{"compound": "Co2TbP2", "space_group": "I4/mmm, #139", "system": "H_i", "method": "r2SCAN", "remark": "4f moments left out", "binding energy of one added H atom [eV]": -0.89, "volume that one added H atom takes up [Å³]": 3.5, "change of the cell's net moment with one H atom added [μB]": 0.02}
{"compound": "RhNd2Ge6", "space_group": "Amm2, #38", "method": "r2SCAN", "density [g/cm³]": 7.25, "energy above competing phases [meV/atom]": 81, "states at Fermi level [per eV per atom]": 0.37}